| compound | symmetry | case | method | remark | result |
|---|---|---|---|---|---|
| monoclinic (P21/c) Hf0.5Zr0.5O2 with La on 6.25% of the cation sites and Ta on 6.25% of the cation sites | - | stress-free, one quasi-random Hf14Zr14La2Ta2O64 cell | r²SCAN | not checked against measurements | shortest lattice parameter of the pseudocubic cell 5.171 Å; intermediate pseudocubic lattice parameter 5.223 Å; longest pseudocubic axis 5.354 Å |
| gaseous TaMe4⁻ | - | triplet, anion of: tetramethyltantalum | PBE0-D3(BJ)//ωB97X-D3(BJ) | the singlet is spin-contaminated, so the true gap is probably about twice this | ΔE_elec(singlet − triplet) 0.22 eV |
| bare Ru(0001) | - | N atom (bonded to H, C and N, and to Ru of the surface) of intact adsorbed 1,2,4-triazole, coverage 0.99 per nm² | RPBE ΔSCF on r2SCAN+rVV10 geometries | its lab check passed, but had no case like this | N 1s core-level binding energy relative to EF (calibrated against one experimental peak) 400.61 eV |
| gallium mononitride | - | nearest-neighbor H_{i}–P_{N} pair, charge -1, Cs symmetry, local vibrational mode: the 2nd highest of 3 | r²SCAN | - | fraction of the mode's kinetic energy localized on the defect's H atom 0.95; tilt of the defect H atom's oscillation direction away from the c-axis 89 degrees |
| stepped (000-1) surface of 4H-SiC (bilayer step height), all other surface sites capped by H | - | reaction SiCl2(g) + CH3* → CH2(SiHCl2)* (insertion in a surface bond) at a surface Si atom at a step's edge, H bonded to a neighbouring Si, A = 2.62 nm² per cell | transition-state theory on ωB97M-V//r2SCAN+rVV10 with a CCSD(T) cluster correction | not checked against measurements | common logarithm of the barrier-crossing frequency per free site, in s⁻¹, from the gas at 1 Torr and 1100 °C -4.3; common logarithm of the barrier-crossing frequency per free site, in s⁻¹, from the gas at 1 Torr and 1350 °C -3.3; common logarithm of the barrier-crossing frequency per free site, in s⁻¹, from the gas at 1 Torr and 1600 °C -2.5; lg(k/s⁻¹), adsorbed state → TS, at 1100 °C 4.8; lg(k/s⁻¹), adsorbed state → TS, at 1350 °C 6.0; lg(k/s⁻¹), adsorbed state → TS, at 1600 °C 6.9 |
| Al0.75Sc0.25N, layered hexagonal, buckling suppressed by constraint, Ga dopant on 8.33% of cation sites | - | lattice-matched in plane to wurtzite (0001), biaxially strained by 0%, one SQS supercell (Al32Sc12Ga4N48) | r²SCAN | not checked against measurements | energy difference from the wurtzite film, E − E_film(wurtzite) 315.9 meV per formula unit |
| the aqueous cleavage of the Ta-O bond of TaO(OH)2-OTaO(OH)2 (a cluster model of Ta2O5) by Cl⁻ | - | 3 further explicit waters, etchant at 1 mol/L, a path on which the metal first binds the new group | B3LYP-D4/C-PCM | this method missed its lab check; the metal has fewer neighbors than in many solids, so may react far more easily than its film; the metal may hold too few waters; ωB97M-V's barriers on metals are below measured ones; forms with a further bridge, which can be much lower, were left out | G(top) − G(bottom) at 25 °C for the two points that set the ωB97M-V barrier 58.0 kJ/mol |
| (Y, F)-codoped HfO2 in the antipolar Pbca structure (6.25% cation and 3.12% anion substitution, respectively) | - | stress-free, Hf30Y2O62F2 SQS supercell, one configuration | r2SCAN+rVV10 | not checked against measurements | theoretical energy gap (counting any defect levels) 4.85 eV |
| Al | Fm-3m | in uniaxial strain normal to (100), lateral lattice held | r²SCAN | - | σ_true (tension, ε = 1.2%) 1.64 GPa; σ_true (tension, ε = 3%) 3.85 GPa; σ_true (tension, ε = 6%) 6.88 GPa; σ_true (tension, ε = 9%) 9.23 GPa; σ_true (tension, ε = 12%) 11.0 GPa; σ_true (tension, ε = 15%) 12.4 GPa |
| bare C54-TiSi2(001) | - | C atom (bonded to H and 2 C) of intact adsorbed pyrrole, coverage 0.64 per nm² | r2SCAN on r2SCAN+rVV10 geometries | the thin slab distorts; the surface is metastable, as it has a lower form | Q_Bader of C (ground state) 0.08 e; QTAIM charge of C in the presence of the core hole, including the hole's charge -1.25 e; Bader electrons gained by the adsorbate upon core-hole creation (overestimates the charge transfer) 0.68 |
| gaseous Sn(CH3)Cl | - | - | ωB97X-D3(BJ) | - | dipole moment 2.99 D |
| gold dialuminide | Fm-3m | cubic fluorite phase, [100] tensile loading, zero lateral and shear stresses | r²SCAN | - | min. phonon freq. (12.5% tensile strain, small-supercell q-points, excl. Γ acoustic modes, imaginary if < 0) 1.62 THz; min. phonon freq. (15% tensile strain, small-supercell q-points, excl. Γ acoustic modes, imaginary if < 0) 1.59 THz |
| (32-51) twin grain boundary in WC-structure MoP | - | - | r²SCAN | not checked against measurements | Griffith work of fracture to the crystal's plain, relaxed surfaces 3.17 J m-2; bulk work of separation W_sep for the same planes as the GB 5.06 J m-2 |
| clean (100) facet of the cubic polymorph of TaN (distorted structure) | - | surface Ta atom (bonded to 5 N, and to O of the adsorbate; 0.6 Å below the adsorbate-free surface's top heavy atom; one of 2 alike) beside reacted EtCOOH (split into C3H5O2 (on Ta) and H (on Ta)), adsorption density 0.65 nm⁻² | RPBE ΔSCF on r2SCAN+rVV10 geometries | its lab check passed, but had no case like this; the thin slab distorts; the surface is metastable, as it has a lower form; the slab is probably too thin, so it may be 0.4 eV off; other products may be lower | Ta 4f7/2 binding energy shift relative to the substrate peak -0.12 eV |
| single iridium adatom on copper (100) subjected to 3% in-plane biaxial compression | - | - | RPBE | the same calculation in r2SCAN+rVV10 missed its lab check on metal adatoms | adsorption energy referenced to the isolated gas-phase atom (negative if bound) -4.282 eV |
| trivalent silicon defect bonded to three oxygen atoms near the interface of SiO2 on the polar faces of 4H-SiC | - | 4.6 Å into the amorphous SiO2 from interface 1, the Si face, (0001), of 4H-SiC against SiO2, total charge 0, reaction: Si-H → bare Si + H on a nearby anion | HSE06 | one path at one site in one model; this method missed its lab check | forward activation energy 3.69 eV; reverse reaction barrier 1.41 eV; total-energy change from initial to final state 2.29 eV |
| bixbyite diindium trioxide | - | point defect C_{In}, In site of point symmetry C2, +1 charge state, C displaced on relaxation to an interstitial-like position next to the vacated site, excluding scattering by free carriers | PBEsol (partly with r2SCAN force constants) + T-matrix and Boltzmann transport | the same calculation in r2SCAN missed its lab check on dopants that give free carriers; the defect's scattering is probably a little low; rough, as it's largely extrapolated to long waves; rough, as an atom is too loosely held to be harmonic | kL (300 K, defect conc. 1e21 cm⁻³) 4.05 W/(m K) |
| CaCu5-type LaCu5 | - | structure optimized with r2SCAN | HSE06 + Boltzmann transport with a constant mean free path | the same calculation in r2SCAN missed its lab check; a component's sign depends on the scattering that is assumed; so anisotropic that a polycrystal's value can lie far from the mean | ordinary low-field Hall coefficient RH for B ∥ a at 295 K (negative for electrons) -0.307 ×10⁻¹⁰ m³/C; normal Hall coefficient at 295 K in a weak magnetic field parallel to c (negative for n-type conduction) -7.82 ×10⁻¹⁰ m³/C; orientation-averaged normal Hall coefficient at 295 K (low field, negative for n-type conduction) -2.81 ×10⁻¹⁰ m³/C |
| polar orthorhombic (Pca21) Hf0.5Zr0.5O2 with Zn on 6.25% of the cation sites and compensating vacancies on 3.12% of the O sites | - | cell relaxed to zero stress, single Hf15Zr15Zn2O62 SQS, all units switched together through Pbcm, oxygen penetrating the cation planes | HSE06 on r2SCAN+rVV10 geometries | - | theoretical energy gap (at the transition state) 4.77 eV |
| gas-phase oxidative addition RhCp + HI → RhHCpI | - | - | ωB97X-D3(BJ) | - | q(Rh) (Hirshfeld, product) 0.26 e |
| gaseous VF5⁺ | - | doublet, cation of: vanadium pentafluoride | ωB97X-D3(BJ) | - | ZPVE 0.320 eV; lowest vibrational frequency in the harmonic approximation 39 cm⁻¹; highest ν_harm 950 cm⁻¹ |
| a-GaZnO (Ga:Zn = 1:5) | - | Zn atom (bonded to 4 O; 2.41 Å from the defect) at interstitial H (charge -1; as a hydroxyl; nearest metals Zn at 2.4 Å, Zn at 2.4 Å, Zn at 2.4 Å, Ga at 2.9 Å and Zn at 2.9 Å) | r²SCAN | not checked against measurements; a learned potential made the glass; metals trap two of the electrons, and in HSE06 such forms are almost never as stable as charge +1; without the cell's charged background, about 0.2 eV higher per unit of positive charge; with the core hole its sign may differ | ΔEB(Zn 1s, initial state) with respect to the pristine-film Zn average 0.03 eV; initial-state Zn 1s core-level shift (CLS) from the same atom's binding energy in the pristine structure 0.18 eV |
| Si(100)(2×1) saturated with one NH2/H pair per dimer (all NH2 on one side of the row) | - | reaction N-H* + SiMe3(NMe2) → N-SiMe3* + HNMe2 (SiMe3(NMe2) = (dimethylamino)trimethylsilane), 1.18 nm² supercell | ωB97M-V//r2SCAN+rVV10 | r2SCAN+rVV10 missed its lab check on barriers | transition-state energy relative to the adsorbed state 1.35 eV; TS energy relative to separated reactants 0.73 eV |
| the gas-phase reaction [V(SMe)4]2 → 2 V(SMe)4 | - | - | a collision-limit estimate on ωB97M-V//PBE0-D3(BJ) | not checked against measurements; a ground state's spin is unsure | upper bound on log10(k∞/s⁻¹) at 200 °C 8.5; upper bound on log10(k∞/s⁻¹) at 300 °C 10.4; upper bound on log10(k∞/s⁻¹) at 400 °C 11.7 |
| amorphous Si3N4 with 4.3 NH2 and 4.3 NH per 100 Å² of surface | - | reaction N-H* + SiHCl3 → N-SiHCl2* + HCl, 1.16 nm² supercell, gas pressure 10 Pa | transition-state theory on HSE06-D3(BJ)//r2SCAN+rVV10 | r2SCAN+rVV10 missed its lab check on sticking probabilities; includes a surface proton's move; its edge-sharing tetrahedra may be unusually reactive; one patch of a glass that a learned potential made; the slab has a lower form | Arrhenius parameter Ea for the rate constant from the adsorbed state at 250 °C 0.48 eV; lg(k/s⁻¹) for the reaction starting from the adsorbed state, 250 °C 8.1 |
| clean InP(001)-2×4 with mixed dimers | - | neutral C atom on P's site, 2.77 nm² cell | RPBE//r2SCAN+rVV10 | r2SCAN+rVV10 missed its lab check; a carrier lies partly on the slab's underside; includes a rearrangement of the surface | segregation energy from the seventh atomic layer to the top atomic layer (negative if favourable) 0.46 eV |
| alpha-quartz silicon(IV) oxide | P3_221 | nearest-neighbor C_{O}–B_{Si} pair, charge -1, spin 1, about C1 symmetry, nucleus: Si with 3 O at 1.63 to 1.64 Å and 1 C at 1.78 Å, 1.78 Å from the atom with the most spin | r2SCAN on HSE06 geometries | - | Voronoi spin population of the atom 0.079 electrons |
| gas-phase reaction In(tfac)3 → In(tfac)2 + tfac | - | tfac: trifluoroacetylacetonato | PBE0-D3(BJ) | not checked against measurements | bond dissociation enthalpy at 298 K 364.3 kJ/mol; entropy of reaction, ΔS_rxn (T = 298 K, P = 1 bar) 219 J/(mol K) |
| gas-phase reaction Ru(acac)2(CO)2 + H2 → RuH(acac)(CO)2 + Hacac | - | acac: acetylacetonato | PBE0-D3(BJ) | not checked against measurements | enthalpy of reaction at 298 K 40.6 kJ/mol; entropy of reaction, ΔS_rxn (T = 298 K, P = 1 bar) 92 J/(mol K) |
| a-Al2O3 with an OH site density of 7.2 sites/nm² | - | reaction O-H* + RuCpEt(CO)2 → O-Ru(C5H5)(CO)2* + C2H6 (RuCpEt(CO)2 = dicarbonyl(cyclopentadienyl)(ethyl)ruthenium), 1.11 nm² supercell | rev-vdW-DF2//r2SCAN+rVV10 | not checked against measurements; one patch of a glass that a learned potential made; the slab has a lower form | reaction energy with the products still adsorbed, referenced to the separated reactants -0.79 eV; reaction energy from the separated reactants to the separated products -0.67 eV; desorption energy E_des of the gas-phase product 0.12 eV |
| hydroxylated monoclinic ZrO2(-111), with 4.5 bridging OH per nm² | - | surface Zr atom (bonded to 8 O; 1.9 Å below the adsorbate-free surface's top heavy atom) beside reacted SiH2Cl2 (split into SiH2 (on O) and 2 × Cl (on Zr)), coverage 0.75 per nm² | HSE06 ΔSCF on r2SCAN+rVV10 geometries | its lab check passed, but had no case like this; its calibration, in a metal, may not carry over; other products may be lower; less sure for a transition metal in a compound | EB(Zr 3d5/2) (adsorbate-free surface E_vac = 0, calibrated to one experimental line) 186.20 eV |
| Si in place of Hf at the 180° domain wall on (010) in polar orthorhombic (Pca21) HfO2 | - | with the tetragonal pattern reversed and the polar layers in register, which is locally Pbca, charge 0, defect at (0, 0, 0) of the non-polar parent's cell, one defect per 106 Å² of wall, wall moving with oxygen crossing the cation plane | r2SCAN on r2SCAN+rVV10 geometries | not checked against measurements | energy barrier for the DW to step through the point defect, easy direction of motion 1.019 eV; domain-wall step barrier through the defect, harder direction 1.452 eV; overall energy barrier for the domain wall to pass the defect, easier direction 1.912 eV; highest overall energy barrier for domain-wall motion past the defect in the harder direction 1.920 eV; domain-wall propagation barrier in the absence of the defect, at equal wall area 1.609 eV |